We ran DFT (r2SCAN) on luzonite AlGa3As4 (P-43m) and found that its energy of mixing from AlAs and GaAs in the F-43m structure is 2.716 meV/atom.
We ran MACE-MPA-0 (machine-learned potential) on CuAu-I AlGaAs2 and found that its energy of mixing from AlAs and GaAs in the F-43m structure is -2.031 meV/atom.